Calculated properties

[PET-OMat-S (machine-learned potential)] Ge2Si [Fm-3m, cubic]: ΔE_f = 0.4 eV/atom
[MACE-MPA-0 (machine-learned potential)] Ta6WB7 [C2/m]: ΔE_f = -0.6 eV/atom
[optB86b-vdW] GaIn2P2As [P3m1, trigonal]: ΔE_f = -0.2 eV/atom
[GGA-PBE] SbAlPAs [P3m1]: ΔE_f = 0.0 eV/atom
[GGA-PBEsol] AlN [Fm-3m]: ΔE_f = -1.3 eV/atom [measured: AlN (P63mc): formation enthalpy -318 kJ/mol (298.15 K)]
[MACE-MPA-0 (machine-learned potential)] TiSiC2 [P6_3mc, hexagonal]: ΔE_f = -0.1 eV/atom
[r²SCAN] L11 AgSbTe2 (remark: doubtful: it includes the strain energy of another functional's geometry): ΔE_f = -0.1 eV/atom [measured: AgSbTe2 (Fm-3m): formation enthalpy -44.5 kJ/mol (298 K, EMF)]
[GGA-PBE] RuCoNi3Al5 [Amm2, orthorhombic]: ΔE_f = -0.7 eV/atom
[GGA-PBEsol] HfTa2NbC4 [Cm, monoclinic]: ΔE_f = -0.8 eV/atom
[r²SCAN+rVV10] LiNb2O5 [Pmmn, orthorhombic] (remark: doubtful: it includes the strain energy of another functional's geometry): ΔE_f = -2.7 eV/atom
[LDA] ordered ZnS0.8Te0.2 [I-4m2, tetragonal]: ΔE_f = -0.8 eV/atom
[PBE+U] KTlCrO3 [Cmcm, orthorhombic]: ΔE_f = -1.7 eV/atom